DFT results

| formula | symmetry | functional | DOS within ~0.2 eV of EF [states/eV per atom] |
|---|---|---|---|
| Cu3Ni3Sn2 | Pm, monoclinic | GGA-PBEsol | 0.484 |
| As2CoCuSi2 | R3m, rhombohedral | GGA-PBE | 0.552 |